orthorhombic lanthanum iron oxide(112) surface (Pnma) by DFT-r2SCAN (remark: perhaps lowered by a distortion) => E<sub>surf</sub> 1.1 J/m^2